Simulation summary

When Tl3SeI (space group P63/mmc) is calculated with r2SCAN+rVV10 shifted to the HSE06 gap, the n∞ is 2.91, the optical dielectric constant is 8.49, the index of refraction at 589 nm is 3.47, the optical birefringence (λ → ∞) is 0.275, the double refraction for 589 nm light is 0.325 and the lowest photon energy with direct absorption coefficient α_dir ≥ 1 μm⁻¹ is 1.55 eV.